Na2MgZrSe4 in #10
functional: r2SCAN
cell length a: 6.820 Å
b-axis length: 3.936 Å
lattice parameter c: 7.235 Å
density ρ: 4.298 g/cm3
average nearest-neighbor distance: 2.770 Å
lattice parameter β (conventional cell): 108.2 degrees

CoIrPt8 in P4/m
functional: revTPSS
remark: doubtful: it includes the strain energy of another functional's geometry
mixing energy relative to CoPt4 and IrPt4 in the I4/m structure: -10.43 meV atom⁻¹